fcc rhodium metal / DFT-PBE / D(E) averaged from about 0.4 eV below to about 0.4 eV above E_F: 1.284 states/eV per atom
AlBN2(010) [No. 8], slab thickness = 5.4 Å / DFT-PBEsol / E_vac − E_CBM: 2.98 eV
Ni-Fe compound NiFe [No. 69], Cu dopant on a Ni site (Cu_{Ni}) (next to 7 Fe and 5 Ni), Cu doping level: 6.25% / DFT-PBEsol / lattice parameter a: 4.924 Å / b: 7.044 Å / lattice parameter c: 9.993 Å / average nearest-neighbor distance at the 12-coordinate dopant site: 2.487 Å / volume change per atom: 0.236 %
rutile tin dioxide(110), slab thickness = 10.1 Å / DFT-PBEsol / computed band gap E_g: 0.85 eV [observed: SnO2 (P42/mnm): band gap = 3.5 eV (n-type electrode)]
AgSbS3 [No. 12] / PET-MAD-S 1.6 (machine-learned potential) / Debye temperature from elastic constants: 150.4 K
tantalum niobium arsenide (TaNbAs4) [No. 8] / DFT (LDA) / computed band gap E_g: 0.00 eV
wurtzite aluminum nitride(10-10), slab thickness = 10.8 Å / LAK / E_vac − E_CBM: 2.75 eV [observed: AlN (wurtzite, P63mc): electron affinity = 1.9 eV (298 K)]
SnGe5C6 [No. 8] / GFN1-xTB (tight binding) / electron effective mass m*: 0.43 m₀
VCoB2 [I-4m2], (100) surface, 7.4 Å film / DFT-PBEsol / D(E) averaged from about 0.2 eV below to about 0.2 eV above E_F: 0.712 states/eV per atom
HfSc3N4 [Pm-3m], O substituting for N (next to 2 Hf and 4 Sc), 1 in 16 / DFT (LDA) (remark: doubtful: it includes the strain energy of another functional's geometry) / substitution energy E_sub: -2.27 eV
Ni2GeSi(010) [No. 11], slab thickness = 5.1 Å / DFT (LDA) / vacuum work function: 4.79 eV
tungsten iridium oxide (WIrO4) [No. 65] / CHGNet 0.3.0 (machine-learned potential) (remark: doubtful: it relaxed to a cell whose proportions differ from the given one's by over 8%) / mean atomic volume: 11.6 Å3/atom
antiperovskite Ca3NSb, Se dopant on a Sb site (Se_{Sb}), substitution level 1/7 / DFT-PBEsol / substitution energy E_sub: -0.19 eV
TiNb2CN2(110) [No. 107], slab thickness = 4.4 Å / rev-vdW-DF2 / vacuum work function: 3.56 eV
Ta-Cu-Al compound Ta2CuAl [No. 47], (110) face, slab thickness = 9.3 Å / DFT (LDA) / D(E) averaged from about 0.2 eV below to about 0.2 eV above E_F: 0.829 states/eV per atom
Cd8Zn4Se5S3Te4 [No. 1] / revPBE+D3(BJ) (remark: doubtful: it includes the strain energy of another functional's geometry) / mixing energy relative to Cd2ZnSe2Te and Cd2ZnS2Te in the Cm structure: -2.624 meV per atom